{"formula": "NiAs-type CoSb", "sg": "P63/mmc", "case": "Sn substituting for Sb, 1 in 16", "xc": "DFT (r2SCAN)", "lattice constant a [Å]": 3.847, "lattice constant c [Å]": 5.159, "mean distance from the doped site to its 6 nearest neighbours [Å]": 2.604, "change in volume per atom [%]": 0.029}
{"formula": "Ru1 Se1 Te1", "sg": "P2/m", "xc": "DFT (r2SCAN)", "lattice constant a [Å]": 5.161, "lattice constant b [Å]": 3.914, "lattice constant c [Å]": 6.234, "density [g/cm³]": 8.123, "mean distance to the nearest neighbour [Å]": 2.543, "mean distance from Ru to its 6 nearest neighbours [Å]": 2.564}
{"formula": "In4 Sc1 Y3", "sg": "P4/mmm", "xc": "DFT (r2SCAN)", "lattice constant a [Å]": 3.683, "lattice constant c [Å]": 14.99, "density [g/cm³]": 6.296, "mean distance to the nearest neighbour [Å]": 3.188, "shortest distance between two atoms [Å]": 3.088}
{"formula": "Pt2In3", "sg": "P-3m1", "case": "Sb substituting for In (6-fold site), 1 in 18", "xc": "DFT-PBEsol", "lattice constant a [Å]": 4.547, "lattice constant c [Å]": 5.572, "mean distance from the doped site to its 6 nearest neighbours [Å]": 2.770, "change in volume per atom [%]": 0.706}
{"formula": "Cu1 Mg15 Pb8", "sg": "F4̄3m", "xc": "DFT-PBEsol", "lattice constant a [Å]": 13.57}
{"formula": "Al3 Au8", "sg": "R3̄c", "case": "Pb incorporated on the Al sublattice (Pb_Al) (site 3 of 3), 1 in 12", "xc": "DFT (r2SCAN)", "lattice constant a [Å]": 7.852, "lattice constant c [Å]": 42.63, "mean distance from the doped site to its 10 nearest neighbours [Å]": 2.992, "change in volume per atom [%]": 2.654}
{"formula": "Cu1 Sb1 Te1", "sg": "Pnma", "xc": "DFT-PBEsol", "lattice constant a [Å]": 12.78, "lattice constant b [Å]": 4.307, "lattice constant c [Å]": 6.035, "density [g/cm³]": 6.256, "mean distance to the nearest neighbour [Å]": 2.530, "mean distance from Cu to its 4 nearest neighbours [Å]": 2.534}
{"formula": "Nb2MoO8", "sg": "P1", "xc": "DFT-PBEsol", "lattice constant a [Å]": 3.845, "lattice constant b [Å]": 3.952, "lattice constant c [Å]": 10.28}
{"formula": "Ga2Al2As3Sb", "sg": "Cm", "xc": "DFT (r2SCAN)", "lattice constant a [Å]": 7.091, "lattice constant b [Å]": 4.097, "lattice constant c [Å]": 26.87}
{"formula": "C4 Nb2 Ta1 Ti1", "sg": "P4/mmm", "case": "Mo incorporated on the Ta sublattice (Mo_Ta), 1 in 4", "xc": "DFT (r2SCAN)", "lattice constant a [Å]": 4.435, "lattice constant c [Å]": 4.439, "mean distance from the doped site to its 6 nearest neighbours [Å]": 2.233, "change in volume per atom [%]": -0.456}
{"formula": "TbOCl (terbium oxychloride)", "sg": "P4/nmm", "xc": "DFT-PBEsol", "lattice constant a [Å]": 3.876, "lattice constant c [Å]": 6.606, "measured": "a = 3.927, c = 6.645 Å (tetragonal)"}
{"formula": "eulytite-type bismuth germanate", "case": "Ti incorporated on the Bi sublattice (Ti_Bi), 1 in 8", "xc": "hybrid DFT (HSE06)", "lattice constant a [Å]": 10.53, "mean distance from the doped site to its 3 nearest neighbours [Å]": 1.903, "change in volume per atom [%]": -1.953}
{"formula": "Al5 As1 In1 N5", "sg": "P3m1", "xc": "DFT (r2SCAN)", "lattice constant a [Å]": 3.271, "lattice constant c [Å]": 16.57}
{"formula": "C54 TiSi2", "sg": "Fddd", "case": "V substituting for Si, 1 in 24", "xc": "DFT (r2SCAN)", "lattice constant a [Å]": 4.778, "lattice constant b [Å]": 8.209, "lattice constant c [Å]": 8.581, "mean distance from the doped site to its 10 nearest neighbours [Å]": 2.665, "change in volume per atom [%]": 0.470}
{"formula": "Al1 Ga3 Se4", "sg": "P3m1", "case": "As incorporated on the Se sublattice (As_Se) (site 5 of 8), 1 in 24", "xc": "r2SCAN+D3(BJ)", "lattice constant a [Å]": 3.766, "lattice constant c [Å]": 31.84, "mean distance from the doped site to its 3 nearest neighbours [Å]": 2.389, "change in volume per atom [%]": -0.671}
{"formula": "ScTe2", "sg": "C2/m", "xc": "DFT (r2SCAN)", "lattice constant a [Å]": 7.165, "lattice constant b [Å]": 13.85, "lattice constant c [Å]": 4.013, "density [g/cm³]": 6.026, "mean distance to the nearest neighbour [Å]": 2.910, "mean distance from Sc to its 8 nearest neighbours [Å]": 3.074}